crystal; symmetry; method; remark; result
Ag2HF3; P-1; r²SCAN; -; net spin moment 0.00 μ_B/atom
AsSr2; #139; r²SCAN+rVV10, for the best-conducting or the mean polarisation; above a zero of ε1 at 0.69 eV that is too damped to count; first plasmon energy E_p (best-conducting or mean polarisation) 9.97 eV